At the rev-vdW-DF2//r2SCAN+rVV10 level, the reaction HfCl4 → HfCl3* + Cl* (dissociative adsorption) on clean wurtzite ZnO(10-10) surface (periodic surface cell, 1.34 nm²) (remark: r2SCAN+rVV10 missed its lab check on barriers) shows an activation energy from the adsorbed state of 0.36 eV, an E_TS − E(separated reactants) of -3.09 eV and an energy barrier of the reverse step of 0.18 eV. At the PBE0-D3(BJ)/SMD//B3LYP-D4 level, the attack of aqueous F⁻ that breaks the Si–Si bond of the SiGeSn cluster model Si(SiH3)(SnH3)(OH)-SiH3 (explicit solvation by 3 further H2O, 1 mol dm⁻³ etchant, by an associative mechanism) (remark: this method missed its lab check) shows a reactant-complex free energy at 25 °C, referenced to the free reactants of 16.3 kJ/mol, a relative Gibbs energy of TS1 (Si-F formation, 25 °C, separated reactants taken as zero) of 45.0 kJ/mol, a free-energy difference at 25 °C (first intermediate, an adduct, minus separated reactants) of 22.7 kJ/mol, a G_rel of the second TS (Si–Si bond rupture, 25 °C, zero at the isolated reactants) of 77.9 kJ/mol, a Gibbs free energy change at 25 °C from the separated reactants to the second intermediate, with the bond broken and a new group bonded to the central atom of 62.9 kJ/mol and a G_rel of the 3rd TS (H transfer, T = 25 °C, zero at separated reactants) of 60.2 kJ/mol. According to harmonic transition-state theory on r2SCAN+rVV10//rev-vdW-DF2, MoO2I2* → MoO2I* + I* on Mo(110) precovered with 8.9 C/nm² (cell cross-section 1.12 nm^2) (remark: the same calculation in rev-vdW-DF2 missed its lab check on clean surfaces' barriers; the surface itself rearranges; the layer rearranges into a higher form than its reference, and a lower one may exist; the layer has a lower arrangement that the search missed; may include a further rebuilding of the surface; the products may have a lower form, or attract) has a log₁₀(k_−1/s⁻¹), reverse step, per site with θ = 1 for each reacting adsorbate, T = 300 °C of 13.0. According to DFT (r2SCAN), an O atom (bonded to 1 In and 3 Zn; 2.76 Å from the defect) at interstitial H (charge -1; as H on metal; nearest metals Zn at 1.7 Å, Zn at 1.7 Å, In at 2.8 Å, Ga at 3.0 Å and Zn at 3.4 Å) in amorphous oxide with a metal composition of In:Ga:Zn = 1:1:4 (remark: such values missed their lab check; a learned potential made the glass; usually not the lowest form at this charge) has a C_Q(¹⁷O) of 1.99 MHz and a η_Q of 0.27. At the DFT (r2SCAN) level, an O atom (bonded to 2 In and 2 Zn; 3.85 Å from the defect) at an O vacancy holding one H (charge -1; as H on metal; the missing O was bonded to 1 Ga and 2 Zn; nearest metals Zn at 1.6 Å, Ga at 1.7 Å, Zn at 2.1 Å, Zn at 2.8 Å and Zn at 3.7 Å) in low-density amorphous InGaZnO4 (5.24 g/cm³) (remark: such values missed their lab check; a learned potential made the glass; it may ionize in a larger cell; metals trap two of the electrons, and in HSE06 such forms are almost never as stable as charge +1; the sign means little, as η is near 1) shows a C_Q(¹⁷O) of 1.42 MHz and a η_Q of 0.97. At the ωB97M-V//ωB97X-D3(BJ) level, gaseous HfO(OH)2 (name: dihydroxooxohafnium) shows an energy change of the cation on relaxation from the neutral geometry of -1.07 eV and an energy of the optimised anion relative to the vertically formed anion of -0.10 eV. According to HSE06 ΔSCF on r2SCAN+rVV10 geometries, a surface O atom (bonded to Si, and to Hf of the adsorbate; 0.3 Å below the adsorbate-free surface's top heavy atom) beside the adsorbed product of the step O-HfBr3* + NH3 → O-HfBr2(NH2)* + HBr (earlier: HfBr4 binds at O-H and loses Br as HBr) on α-cristobalite SiO2(101) with 4.9 single silanols per nm² (coverage 0.61 per nm²) (remark: its lab check passed, but had no case like this; the product may have lower forms) has an O 1s core-level binding energy (CLBE, from the surface's pre-adsorption vacuum level, aligned to one measured peak) of 537.13 eV and an O 1s core-level shift with respect to the substrate line of -0.82 eV. According to DFT (r2SCAN), the Pt_i defect in beta-N4Si3 (most stable configuration of each charge state) (remark: not checked against measurements) has an Ω_rel for q = -2 with E_F at the valence-band maximum of 4.8 Å³, a ΔV_rel (q = -2, E_F = E_C) of 0.2 Å³, a gradient of formation energy against tensile biaxial strain, (001) plane, charge -2, p-type limit (E_F at VBM) of -41 meV/% and a slope of defect formation energy vs. tensile strain, uniaxial stress along [100], charge -2, Fermi level at the valence band edge of -12 meV/%.